Calculated properties

compound & space group & system & functional & remark & result \\
\hline
Ti6TaAlC4 & P-6m2 & neutral H interstitial, 48-atom cell & HSE12s & - & density of states within about 0.4 eV of the Fermi level 0.362 states/eV per atom \\
Au-In-Sn compound Au$_{4}$In$_{3}$Sn$_{3}$ & No. 156 & copper atom occupying a gold lattice site (site 1 of 4), 1-in-12 replacement & DFT (PBEsol) & - & density of states within about 0.4 eV of the Fermi level 0.356 states/eV per atom \\
Ti$_{3}$As (titanium arsenide) & No. 82 & niobium atom occupying a titanium lattice site (next to 2 As and 10 Ti), 1-in-24 replacement & HISS & - & density of states within about 0.4 eV of the Fermi level 0.453 states/eV per atom \\
ordered Sn$_{0.2}$Ge$_{0.2}$Si$_{0.6}$ & No. 12 & neutral silicon-site vacancy (next to 1 Ge and 3 Sn), 30 atoms/cell & mBEEF & - & density of states within about 0.4 eV of the Fermi level 0.186 states/eV per atom \\
Ba$_{2}$Pd$_{4}$ZnAs$_{3}$ (barium palladium zinc arsenide) & No. 115 & - & HSE12s & - & density of states within about 0.4 eV of the Fermi level 0.384 states/eV per atom \\
La$_{6}$Pt$_{4}$NiAuIn$_{6}$ & No. 189 & - & HSE06 hybrid DFT & - & density of states within about 0.4 eV of the Fermi level 0.549 states/eV per atom; energy of mixing from La3Pt2NiIn3 and La3Pt2AuIn3 in the P-62m structure -1.205 meV/atom \\
TaCuGe (tantalum copper germanide) & No. 62 & neutral tantalum-site vacancy, 24 atoms/cell & DFT-LDA & - & density of states within about 0.4 eV of the Fermi level 0.362 states/eV per atom \\
PbPdO2 & Imma & neutral O vacancy, 32-atom cell & HSEsol & doubtful: the average over energy may be far from the value at the Fermi level itself, and can even change the other way & density of states within about 0.4 eV of the Fermi level 0.009 states/eV per atom \\
Ru-Pt-Ga compound Ru$_{3}$PtGa$_{4}$ & No. 166 & - & HSE06 hybrid DFT & - & density of states within about 0.4 eV of the Fermi level 0.206 states/eV per atom \\
Ba-Sr-Mg compound BaSr$_{2}$Mg & No. 99 & - & DFT (PBEsol) & - & density of states within about 0.4 eV of the Fermi level 1.204 states/eV per atom \\
ZnMnAsO & No. 99 & neutral native arsenic interstitial, 32 atoms/cell & r2SCAN meta-GGA & doubtful & density of states within about 0.4 eV of the Fermi level 0.266 states/eV per atom \\
Sc$_{3}$PdO (scandium palladium oxide) & No. 63 & neutral scandium-site vacancy (14-fold site), 30 atoms/cell & r2SCAN meta-GGA & - & density of states within about 0.4 eV of the Fermi level 0.764 states/eV per atom \\